Calculated properties

Crystal & Symmetry & System & Method & Remark & Result \\
\hline
Al$_7$Au & Fm$\bar{3}$m & - & HSE06 & doubtful & electronic density of states near the Fermi level (within about 0.4 eV) 0.298 states/eV per atom \\
Si$_2$CGe & Pmc2$_1$ & - & GFN1-xTB (tight binding) & - & electronic density of states near the Fermi level (within about 0.4 eV) 0.064 states/eV per atom \\
Hf$_{12}$TeS$_3$ & P1 & - & PBEsol & - & electronic density of states near the Fermi level (within about 0.4 eV) 0.699 states/eV per atom; Hf$_3$Te–Hf$_3$S mixing energy (I$\bar{4}$ endmembers as reference) 24.28 meV per atom \\
Mg3AuZn8 & Cm & neutral Au-on-Zn antisite (site 3 of 4), 36-atom cell & r2SCAN-L & - & electronic density of states near the Fermi level (within about 0.4 eV) 0.237 states/eV per atom \\
AuSn4Sb3 & Pmn21 & In substituting for Sn (site 1 of 3), 1 in 16 & LDA & - & electronic density of states near the Fermi level (within about 0.4 eV) 0.242 states/eV per atom \\
Al$_3$PdZr$_3$Ge$_2$ & P31m & $\mathrm{Zn_{Ge}}$ center, substituted fraction x = 1/6 & PBEsol & - & electronic density of states near the Fermi level (within about 0.4 eV) 0.637 states/eV per atom \\
NbMoVS$_6$ & - & $\mathrm{v_{S}}^{0}$ center (next to 1 Mo and 2 Nb) in a sheet, 27 atoms/cell & PBEsol & - & electronic density of states near the Fermi level (within about 0.4 eV) 0.528 states/eV per atom \\
A15 AuV$_3$ & - & $\mathrm{Lu_{Au}}$ center, 25% Lu substitution & HSE06 & - & electronic density of states near the Fermi level (within about 0.4 eV) 0.804 states/eV per atom \\